{"formula": "Ni3IrGe2Si2", "sg": "I4mm", "xc": "PBE", "density of states within about 0.2 eV of the Fermi energy [states/eV per atom]": 0.237}
{"formula": "theta-TaN", "sg": "P-6m2", "case": "at 12 GPa", "xc": "r2SCAN", "density of states within about 0.2 eV of the Fermi energy [states/eV per atom]": 0.028}
{"formula": "Sn₃MgO₄", "sg": "Cm", "case": "on the lattice of MgZn3O4", "xc": "r2SCAN", "density of states within about 0.2 eV of the Fermi energy [states/eV per atom]": 0.077}
{"formula": "K2NiF4-type MoSr₂O₄", "xc": "PBEsol", "density of states within about 0.2 eV of the Fermi energy [states/eV per atom]": 0.356}